DFT results

We ran harmonic transition-state theory on r2SCAN+rVV10//rev-vdW-DF2 on C₂H₂_ad → CHC_ad + H_ad on RhSi(011) (MnP-type, Si-terminated, axes b < a < c) (remark: the same calculation in rev-vdW-DF2 missed its lab check on barriers) and found that its log₁₀ of the forward rate constant k_f (s⁻¹) at 200 °C is 0.9, its log₁₀ of the forward rate constant k_f (s⁻¹) at 300 °C is 3.1, its log₁₀ of the forward rate constant k_f (s⁻¹) at 400 °C is 4.6, its base-10 logarithm of the per-site reverse rate constant in s⁻¹ at 300 °C and unit coverages is 8.0 and its log10 of the reactive sticking coefficient at 300 °C is 0.0.
We ran rev-vdW-DF2 on NEt3 adsorbed on Ru(0001), with a quarter layer of O in hcp hollows (2×2) (molecular adsorbate, areal density 0.99 nm⁻²) and found that its shortest H-Ru bond length between adsorbate and surface is 1.99 Å.